- Mo4NbN4 (I4/m): LDA DOS near EF (about ±0.2 eV) 0.354 states/eV per atom
- Cu2GeTe3 (copper germanium telluride) (Cc, No. 9): r²SCAN DOS near EF (about ±0.4 eV) 0.195 states/eV per atom
- PbCrF6 (Fm-3m): HSE12s maximum local spin moment 2.091 μB
- Co6TiSi5 (Cmmm, No. 65), under 3 GPa: GGA-PBEsol DOS near EF (about ±0.4 eV) 0.754 states/eV per atom, maximum local spin moment 0.000 μB